DFT results

L12 Ru3Nb by r2SCAN -> root-mean-square Fermi velocity 5.77 10⁵ m/s, plasma frequency along a 7.86 eV, plasma frequency along b 7.86 eV, plasma frequency along c 7.86 eV
Ga4ZnCa (space group P6/mmm) by r2SCAN -> root-mean-square Fermi velocity 10.42 10⁵ m/s, plasma frequency along a 7.79 eV, plasma frequency along b 7.79 eV, plasma frequency along c 5.40 eV